DFT results

Formula  Symmetry  Case  Method  Remark  Result
clean Cu(111) surface  -  reaction HfCp2Cl2 → Hf(C5H5)2Cl* + Cl* (HfCp2Cl2 = dichlorobis(cyclopentadienyl)hafnium), surface cell area 0.88 nm²  rev-vdW-DF2//r²SCAN+rVV10  r2SCAN+rVV10 missed its lab check on barriers  activation barrier (from the adsorbed state) 0.53 eV; transition-state energy (relative to the separated reactants) -0.22 eV
cubic HfRh3  Pm-3m  -  RPBE + Boltzmann transport  the same calculation in r2SCAN missed its lab check  phonon-limited resistivity at 295 K 13.4 μΩ cm; phonon-limited resistivity at 373 K 17.0 μΩ cm; phonon-limited resistivity at 673 K 30.6 μΩ cm